Computed values

Formula & Space group & Functional & Conduction-band effective mass [m_e] & measured \\
\hline
cubic diamond (C) & - & PBE+D2 & 0.40 & electron mass 0.386 m_e (diamond, single crystal, conductivity, time-resolved cyclotron resonance) \\
KLiTe & P4/nmm & vdW-DF-C09 & 0.24 & - \\